Simulation summary

ε1-tricopper germanide in Pmmn, no. 59 (+3% biaxial strain parallel to (010)) was studied in PET-OMAD-S (machine-learned potential), where its lowest zone-center optical phonon frequency (negative if imaginary) equals 77.98 cm^-1.
triclinic Cu₂InAlSSe₃ in P1, no. 1 was studied in hybrid DFT (HSE06), where its lowest zone-center optical phonon frequency (negative if imaginary) equals 61.40 cm^-1.
tetragonal Ta₃Co in P4/mmm, no. 123 was studied in hybrid DFT (HSE06), where its lowest zone-center optical phonon frequency (negative if imaginary) equals 101.0 cm^-1.
Within HISS, tetragonal MgZnS₂ in I4̄2d, no. 122 is found to have a lowest zone-center optical phonon frequency (negative if imaginary) of 107.9 cm^-1.